| compound | symmetry | functional | remark | result |
|---|---|---|---|---|
| Rb2TeSe2 | Cmc21 | r2SCAN and r2SCAN+rVV10 | signs depend on the cell's orientation | electrons' part of the Pockels coefficient (r33) 28.3 pm/V; electrons' part of the Pockels coefficient (r51) 25.8 pm/V; electrons' part of the Pockels coefficient (r13) 22.1 pm/V; electrons' part of the Pockels coefficient (r42) 1.19 pm/V; electrons' part of the Pockels coefficient (r23) 2.35 pm/V |
| InPS3Se | P1 | r2SCAN and r2SCAN+rVV10 | signs depend on the cell's orientation | electrons' part of the Pockels coefficient (r52) 3.20 pm/V; electrons' part of the Pockels coefficient (r41) 3.29 pm/V; electrons' part of the Pockels coefficient (r63) 3.39 pm/V; electrons' part of the Pockels coefficient (r13) 3.42 pm/V; electrons' part of the Pockels coefficient (r23) -3.36 pm/V; electrons' part of the Pockels coefficient (r51) 3.26 pm/V |
| AgBaO9P3 | P2_12_12_1 | r2SCAN | signs depend on the cell's orientation | electrons' part of the Pockels coefficient (r41) -0.06 pm/V; electrons' part of the Pockels coefficient (r52) -0.06 pm/V; electrons' part of the Pockels coefficient (r63) -0.06 pm/V |
| Na2HPO3·5H2O | Pmn21 | r2SCAN and r2SCAN+rVV10 | signs depend on the cell's orientation | electrons' part of the Pockels coefficient (r23) 0.07 pm/V; electrons' part of the Pockels coefficient (r13) -0.19 pm/V; electrons' part of the Pockels coefficient (r51) -0.19 pm/V; electrons' part of the Pockels coefficient (r42) 0.07 pm/V; electrons' part of the Pockels coefficient (r33) 0.02 pm/V |
| Cs3F3H12N4 | I-43d | r2SCAN | signs depend on the cell's orientation | electrons' part of the Pockels coefficient (r41) -0.27 pm/V |
| Se3TeZn4 | R3m | r2SCAN and r2SCAN+rVV10 | signs depend on the cell's orientation | electrons' part of the Pockels coefficient (r33) -3.07 pm/V; electrons' part of the Pockels coefficient (r22) -1.96 pm/V; electrons' part of the Pockels coefficient (r13) 1.27 pm/V; electrons' part of the Pockels coefficient (r51) 1.27 pm/V |
| KAl2(PO4)2(OH)·4H2O | Pba2 | r2SCAN and r2SCAN+rVV10 | signs depend on the cell's orientation | electrons' part of the Pockels coefficient (r42) -0.36 pm/V; electrons' part of the Pockels coefficient (r51) -0.23 pm/V; electrons' part of the Pockels coefficient (r23) -0.36 pm/V; electrons' part of the Pockels coefficient (r13) -0.23 pm/V; electrons' part of the Pockels coefficient (r33) 0.06 pm/V |
| KCu2NbS4 | Ama2 | r2SCAN | signs depend on the cell's orientation | electrons' part of the Pockels coefficient (r51) -1.24 pm/V; electrons' part of the Pockels coefficient (r42) 1.08 pm/V; electrons' part of the Pockels coefficient (r13) -1.49 pm/V; electrons' part of the Pockels coefficient (r23) 1.39 pm/V; electrons' part of the Pockels coefficient (r33) 0.31 pm/V |
| SrCaMgSi2O7 | P21 | r2SCAN | signs depend on the cell's orientation | electrons' part of the Pockels coefficient (r22) -0.05 pm/V; electrons' part of the Pockels coefficient (r43) -0.08 pm/V; electrons' part of the Pockels coefficient (r32) -0.08 pm/V; electrons' part of the Pockels coefficient (r12) 0.04 pm/V; electrons' part of the Pockels coefficient (r63) -0.02 pm/V; electrons' part of the Pockels coefficient (r41) -0.02 pm/V |
| ZnInGaSeS3 | P1 | r2SCAN | signs depend on the cell's orientation | electrons' part of the Pockels coefficient (r52) 2.49 pm/V; electrons' part of the Pockels coefficient (r41) 2.48 pm/V; electrons' part of the Pockels coefficient (r63) 2.50 pm/V; electrons' part of the Pockels coefficient (r43) 0.26 pm/V; electrons' part of the Pockels coefficient (r51) -0.47 pm/V; electrons' part of the Pockels coefficient (r22) 0.22 pm/V |
| V2O5 | Fdd2 | r2SCAN | signs depend on the cell's orientation | electrons' part of the Pockels coefficient (r42) -2.09 pm/V; electrons' part of the Pockels coefficient (r33) -2.28 pm/V; electrons' part of the Pockels coefficient (r51) -1.45 pm/V; electrons' part of the Pockels coefficient (r23) -1.48 pm/V; electrons' part of the Pockels coefficient (r13) -1.08 pm/V |
| Ca2LaNbO6 | R3 | r2SCAN | signs depend on the cell's orientation | electrons' part of the Pockels coefficient (r33) 1.89 pm/V; electrons' part of the Pockels coefficient (r51) 0.15 pm/V; electrons' part of the Pockels coefficient (r22) -0.58 pm/V; electrons' part of the Pockels coefficient (r13) 0.14 pm/V; electrons' part of the Pockels coefficient (r11) 0.41 pm/V; electrons' part of the Pockels coefficient (r41) 0.00 pm/V |
| In3O4P | P6_3 | r2SCAN | signs depend on the cell's orientation | electrons' part of the Pockels coefficient (r51) 0.27 pm/V; electrons' part of the Pockels coefficient (r33) 1.88 pm/V; electrons' part of the Pockels coefficient (r13) 0.38 pm/V; electrons' part of the Pockels coefficient (r41) 0.00 pm/V |
| chalcopyrite InGaP2 | I-42d | r2SCAN | signs depend on the cell's orientation | electrons' part of the Pockels coefficient (r63) -2.53 pm/V; electrons' part of the Pockels coefficient (r41) -2.57 pm/V |
| O3SbSc | R3m | r2SCAN | signs depend on the cell's orientation | electrons' part of the Pockels coefficient (r33) -1.43 pm/V; electrons' part of the Pockels coefficient (r22) -0.62 pm/V; electrons' part of the Pockels coefficient (r51) -0.77 pm/V; electrons' part of the Pockels coefficient (r13) -0.69 pm/V |
| AgAuAl2O4 | P-6m2 | r2SCAN | signs depend on the cell's orientation | electrons' part of the Pockels coefficient (r22) -0.17 pm/V |
| AgGaSSe | I2_12_12_1 | r2SCAN | signs depend on the cell's orientation | electrons' part of the Pockels coefficient (r41) 2.10 pm/V; electrons' part of the Pockels coefficient (r63) 2.07 pm/V; electrons' part of the Pockels coefficient (r52) 2.16 pm/V |
| half-Heusler CoSnTa | F-43m | r2SCAN | signs depend on the cell's orientation | electrons' part of the Pockels coefficient (r41) -0.71 pm/V |
| O9V2Zn4 | P2_1 | r2SCAN | signs depend on the cell's orientation | electrons' part of the Pockels coefficient (r61) 0.07 pm/V; electrons' part of the Pockels coefficient (r63) -0.27 pm/V; electrons' part of the Pockels coefficient (r22) -0.03 pm/V; electrons' part of the Pockels coefficient (r52) -0.26 pm/V; electrons' part of the Pockels coefficient (r12) 0.07 pm/V; electrons' part of the Pockels coefficient (r41) -0.26 pm/V |
| chalcopyrite AgInS2 | I-42d | r2SCAN | signs depend on the cell's orientation | electrons' part of the Pockels coefficient (r41) -1.26 pm/V; electrons' part of the Pockels coefficient (r63) -1.25 pm/V |
| TeOF2 | P21 | r2SCAN | signs depend on the cell's orientation | electrons' part of the Pockels coefficient (r32) 0.45 pm/V; electrons' part of the Pockels coefficient (r12) 0.03 pm/V; electrons' part of the Pockels coefficient (r52) -0.37 pm/V; electrons' part of the Pockels coefficient (r22) 0.54 pm/V; electrons' part of the Pockels coefficient (r43) 0.42 pm/V; electrons' part of the Pockels coefficient (r41) -0.35 pm/V |
| Cu3TaTe2S2 | Cmm2 | r2SCAN | signs depend on the cell's orientation | electrons' part of the Pockels coefficient (r51) -1.73 pm/V; electrons' part of the Pockels coefficient (r33) 1.74 pm/V; electrons' part of the Pockels coefficient (r13) -1.51 pm/V; electrons' part of the Pockels coefficient (r23) 0.37 pm/V; electrons' part of the Pockels coefficient (r42) 0.37 pm/V |
| YAgSeS | P21 | r2SCAN | signs depend on the cell's orientation | electrons' part of the Pockels coefficient (r22) 0.80 pm/V; electrons' part of the Pockels coefficient (r61) -0.56 pm/V; electrons' part of the Pockels coefficient (r43) 0.23 pm/V; electrons' part of the Pockels coefficient (r52) -0.16 pm/V; electrons' part of the Pockels coefficient (r63) -0.16 pm/V; electrons' part of the Pockels coefficient (r32) 0.23 pm/V |
| Ag2HgI4 (silver mercuric iodide) | I-4 | r2SCAN and r2SCAN+rVV10 | signs depend on the cell's orientation | electrons' part of the Pockels coefficient (r41) -4.51 pm/V; electrons' part of the Pockels coefficient (r63) -4.49 pm/V; electrons' part of the Pockels coefficient (r51) 0.77 pm/V; electrons' part of the Pockels coefficient (r13) 0.77 pm/V |
| In3GaP4 | P-43m | r2SCAN | signs depend on the cell's orientation | electrons' part of the Pockels coefficient (r41) -2.83 pm/V |
| hemimorphite (Zn4Si2O7(OH)2·H2O) | - | r2SCAN | signs depend on the cell's orientation | electrons' part of the Pockels coefficient (r13) -0.02 pm/V; electrons' part of the Pockels coefficient (r33) -0.37 pm/V; electrons' part of the Pockels coefficient (r42) 0.13 pm/V; electrons' part of the Pockels coefficient (r51) -0.02 pm/V; electrons' part of the Pockels coefficient (r23) 0.13 pm/V |
| Cu6S8TaV | P-4m2 | r2SCAN | signs depend on the cell's orientation | electrons' part of the Pockels coefficient (r51) 0.51 pm/V; electrons' part of the Pockels coefficient (r13) 0.52 pm/V |
| GeO8WY2 | I-4 | r2SCAN | signs depend on the cell's orientation | electrons' part of the Pockels coefficient (r41) -0.61 pm/V; electrons' part of the Pockels coefficient (r63) -0.57 pm/V; electrons' part of the Pockels coefficient (r13) -0.18 pm/V; electrons' part of the Pockels coefficient (r51) -0.19 pm/V |
| AlF6InSn | Cm | r2SCAN and r2SCAN+rVV10 | signs depend on the cell's orientation | electrons' part of the Pockels coefficient (r62) 0.39 pm/V; electrons' part of the Pockels coefficient (r13) 0.15 pm/V; electrons' part of the Pockels coefficient (r11) -1.33 pm/V; electrons' part of the Pockels coefficient (r42) 0.03 pm/V; electrons' part of the Pockels coefficient (r23) 0.03 pm/V; electrons' part of the Pockels coefficient (r33) 0.97 pm/V |
| Sr3La(CN2)2F5 | Cm | r2SCAN | signs depend on the cell's orientation | electrons' part of the Pockels coefficient (r31) 0.33 pm/V; electrons' part of the Pockels coefficient (r42) -0.64 pm/V; electrons' part of the Pockels coefficient (r62) -0.76 pm/V; electrons' part of the Pockels coefficient (r51) -0.20 pm/V; electrons' part of the Pockels coefficient (r23) -0.55 pm/V; electrons' part of the Pockels coefficient (r21) -0.62 pm/V |
| Al5CuS8 | F-43m | r2SCAN | signs depend on the cell's orientation | electrons' part of the Pockels coefficient (r41) -0.64 pm/V |
| Ca2LaTaN4 | Pmn21 | r2SCAN | signs depend on the cell's orientation | electrons' part of the Pockels coefficient (r33) -1.67 pm/V; electrons' part of the Pockels coefficient (r23) 0.78 pm/V; electrons' part of the Pockels coefficient (r13) 0.57 pm/V; electrons' part of the Pockels coefficient (r42) 0.72 pm/V; electrons' part of the Pockels coefficient (r51) 0.58 pm/V |